First-principles data

NaEuSiO$_{4}$ (Pnma)
functional: r2SCAN shifted to the HSE06 gap
a-axis refractive index at 589 nm: 1.77
index of refraction for b-polarized light (589 nm): 1.73
real part of the refractive index for E ∥ c at 589 nm: 1.69

Cs$_{6}$Mn$_{3}$Cl$_{14}$ (P3)
functional: r2SCAN+U+rVV10 shifted to the HSE06 gap
refractive index perpendicular to the c axis at 589 nm: 1.74
real part of the refractive index for E ∥ c at 589 nm: 1.72

Ga$_{2}$SbAs (I$\bar{4}$2d)
functional: r2SCAN+rVV10 shifted to the HSE06 gap
refractive index perpendicular to the c axis at 589 nm: 4.31
real part of the refractive index for E ∥ c at 589 nm: 4.33

CsTlAgBr6 (C2)
functional: r2SCAN+rVV10 shifted to the HSE06 gap
index of refraction at 35° to the a-axis for a wavelength of 589 nm: 1.89
index of refraction at 589 nm for light polarized 42° from the c-axis: 2.57
index of refraction at 8° to the b-axis for a wavelength of 589 nm: 2.53

C$_{4}$H$_{8}$N$_{6}$O$_{2}$ (P2$_{1}$/c)
functional: r2SCAN+rVV10 shifted to the HSE06 gap
index of refraction at 26° to the a-axis for a wavelength of 589 nm: 1.53
index of refraction for b-polarized light (589 nm): 1.86
index of refraction at 589 nm for light polarized 39° from the c-axis: 1.90

RbAlBP$_{2}$O$_{8}$(OH) (P2$_{1}$/c)
functional: r2SCAN shifted to the HSE06 gap
index of refraction for b-polarized light (589 nm): 1.56
index of refraction at 49° to the a-axis for a wavelength of 589 nm: 1.56
index of refraction at 589 nm for light polarized 35° from the c-axis: 1.57

Li4Dy3TmS8 (R-3m)
functional: r2SCAN shifted to the HSE06 gap
refractive index perpendicular to the c axis at 589 nm: 2.48
real part of the refractive index for E ∥ c at 589 nm: 2.37

KGdSe$_{4}$ (P4/nbm)
functional: r2SCAN+rVV10 shifted to the HSE06 gap
refractive index perpendicular to the c axis at 589 nm: 3.16
real part of the refractive index for E ∥ c at 589 nm: 2.36

SrY$_{2}$F$_{8}$ (C2)
functional: r2SCAN shifted to the HSE06 gap
refractive index (589 nm, nearly ⊥ ab plane): 1.54
index of refraction at 6° to the a-axis for a wavelength of 589 nm: 1.55
index of refraction for b-polarized light (589 nm): 1.55

Cs$_{2}$LaYSe$_{4}$ (P2/m)
functional: r2SCAN+rVV10 shifted to the HSE06 gap
refractive index n for 589 nm light polarised normal to (001): 2.33
index of refraction for b-polarized light (589 nm): 2.43
a-axis refractive index at 589 nm: 2.44

K$_{7}$NbP$_{4}$ (Pmn2$_{1}$)
functional: r2SCAN+rVV10 shifted to the HSE06 gap
a-axis refractive index at 589 nm: 3.20
index of refraction for b-polarized light (589 nm): 3.10
real part of the refractive index for E ∥ c at 589 nm: 3.14

Pb$_{2}$BrF$_{3}$ (C2/m)
functional: r2SCAN shifted to the HSE06 gap with spin–orbit coupling
refractive index (589 nm, nearly ⊥ ab plane): 2.04
index of refraction for b-polarized light (589 nm): 2.12
index of refraction at 8° to the a-axis for a wavelength of 589 nm: 2.15

CaPr$_{2}$B$_{10}$O$_{19}$ (C2)
functional: r2SCAN shifted to the HSE06 gap
index of refraction for b-polarized light (589 nm): 1.68
index of refraction at 39° to the a-axis for a wavelength of 589 nm: 1.69
index of refraction at 589 nm for light polarized 41° from the c-axis: 1.74

CH$_{3}$NH$_{3}$AsO$_{2}$·H$_{2}$O (P2$_{1}$)
functional: r2SCAN+rVV10 shifted to the HSE06 gap
index of refraction at 22° to the a-axis for a wavelength of 589 nm: 1.61
index of refraction at 589 nm for light polarized 17° from the c-axis: 1.67
index of refraction for b-polarized light (589 nm): 1.67

BaCaSiO$_{4}$ (P2$_{1}$/m)
functional: r2SCAN shifted to the HSE06 gap
index of refraction for b-polarized light (589 nm): 1.73
refractive index (589 nm, nearly ⊥ bc plane): 1.74
index of refraction at 589 nm for light polarized 8° from the c-axis: 1.77

AgTeO$_{4}$ (P2/m)
functional: r2SCAN+rVV10 shifted to the HSE06 gap
index of refraction for b-polarized light (589 nm): 1.70
index of refraction at 48° to the a-axis for a wavelength of 589 nm: 1.24
index of refraction at 589 nm for light polarized 38° from the c-axis: 2.06

W2O3(PO4)2 (P21/m)
functional: r2SCAN shifted to the HSE06 gap
index of refraction for b-polarized light (589 nm): 1.92
index of refraction at 20° to the a-axis for a wavelength of 589 nm: 1.99
index of refraction at 589 nm for light polarized 23° from the c-axis: 2.01

TlLaSeS (R3m)
functional: r2SCAN+rVV10 shifted to the HSE06 gap
refractive index perpendicular to the c axis at 589 nm: 2.86
real part of the refractive index for E ∥ c at 589 nm: 2.87

CsRbSiO$_{3}$ (C2/m)
functional: r2SCAN shifted to the HSE06 gap
index of refraction for b-polarized light (589 nm): 1.62
refractive index n for 589 nm light polarised normal to (001): 1.63
a-axis refractive index at 589 nm: 1.64

Bi$_{6}$CrO$_{12}$ (R$\bar{3}$)
functional: r2SCAN shifted to the HSE06 gap
refractive index perpendicular to the c axis at 589 nm: 1.14
real part of the refractive index for E ∥ c at 589 nm: 3.30

Sr(NH2)2 (I41/amd)
functional: r2SCAN shifted to the HSE06 gap
refractive index perpendicular to the c axis at 589 nm: 1.63
real part of the refractive index for E ∥ c at 589 nm: 1.65

Bi(N$_{3}$)$_{3}$ (P$\bar{1}$)
functional: r2SCAN+rVV10 shifted to the HSE06 gap
index of refraction at 30° to the a-axis for a wavelength of 589 nm: 2.16
index of refraction at 589 nm for light polarized 50° from the c-axis: 2.49
index of refraction at 27° to the b-axis for a wavelength of 589 nm: 2.61

C$_{17}$H$_{12}$ClNO (P$\bar{1}$)
functional: r2SCAN+rVV10 shifted to the HSE06 gap
index of refraction at 24° to the b-axis for a wavelength of 589 nm: 1.59
index of refraction at 589 nm for light polarized 38° from the c-axis: 2.09
index of refraction at 49° to the a-axis for a wavelength of 589 nm: 2.19

Na$_{2}$SrPbBr$_{6}$ (R3)
functional: r2SCAN shifted to the HSE06 gap with spin–orbit coupling
refractive index perpendicular to the c axis at 589 nm: 1.95
real part of the refractive index for E ∥ c at 589 nm: 1.92